Calculations on AlCp adsorbed on Al-terminated D023-ZrAl3(110) with detailed balance with unit sticking on optB88-vdW//rev-vdW-DF2 (remark: the same calculation in rev-vdW-DF2 missed its lab check on binding energies) yield a log10 k_des(200 °C) in s⁻¹ of -1.2, a log10 k_des(300 °C) in s⁻¹ of 1.8 and a log10 k_des(400 °C) in s⁻¹ of 3.8.

With detailed balance with unit sticking on optB88-vdW//rev-vdW-DF2, we obtain for AlH(N(CH3)2)2 on the Al-terminated NiAl(100) slab (remark: the same calculation in rev-vdW-DF2 missed its lab check on binding energies) a log10 k_des(200 °C) in s⁻¹ of -17.0, a log10 k_des(300 °C) in s⁻¹ of -10.6 and a log10 k_des(400 °C) in s⁻¹ of -6.1.

With detailed balance with unit sticking on rev-vdW-DF2, we obtain for Al(CH3)F2 on Al/Ru-terminated RuAl(110) (remark: this method missed its lab check on binding energies) a log10 k_des(200 °C) in s⁻¹ of 0.2, a log10 k_des(300 °C) in s⁻¹ of 3.2 and a log10 k_des(400 °C) in s⁻¹ of 5.2.

With detailed balance with unit sticking on r²SCAN+rVV10//rev-vdW-DF2, we obtain for Al(EtCp)Cl2 adsorbed on Al-terminated Ni2Al3(10-11) (remark: the same calculation in rev-vdW-DF2 missed its lab check on binding energies) a log10 k_des(200 °C) in s⁻¹ of -8.8, a log10 k_des(300 °C) in s⁻¹ of -4.3 and a log10 k_des(400 °C) in s⁻¹ of -1.2.

With detailed balance with unit sticking on optB88-vdW//rev-vdW-DF2, we obtain for AlH2(acac) adsorbed on Al/Cu-terminated η2-CuAl(001) (axes b < c < a) (acac: acetylacetonate) (remark: the same calculation in rev-vdW-DF2 missed its lab check on binding energies) a log10 k_des(200 °C) in s⁻¹ of -10.5, a log10 k_des(300 °C) in s⁻¹ of -5.1 and a log10 k_des(400 °C) in s⁻¹ of -1.4.

With detailed balance with unit sticking on optB88-vdW//rev-vdW-DF2, we obtain for Hacac adsorbed on Rh(100) (Hacac: acetylacetone (enol)) (remark: the same calculation in rev-vdW-DF2 missed its lab check on binding energies) a log10 k_des(200 °C) in s⁻¹ of -2.8, a log10 k_des(300 °C) in s⁻¹ of 1.1 and a log10 k_des(400 °C) in s⁻¹ of 3.8.